DFT results

AuPt5(110) surface (space group P4/mmm), 7.9-Å-thick slab by r2SCAN => mean nearest-neighbor separation 2.740 Å, distance between the top and bottom atomic planes of the slab 6.271 Å, closest atom–atom distance 2.699 Å
alpha-quartz SiO2 (space group P3221), Na substituting for Si, 11.1% Na by r²SCAN+D3(BJ)-ATM (remark: doubtful: the cells may differ in a second way, such as a distortion that only some of them made, so their differences needn't come from the stated change) => net spin magnetic moment per cell 1 μ_B, largest local spin magnetic moment μ_spin 0.405 μ_B